Computed values

formula & space group & case & functional & N(E) within ~0.2 eV of E_F [states/eV per atom] \\
\hline
(0001) W3Mo surface & R-3m & 3.7 Å thin film & r²SCAN & 0.889 \\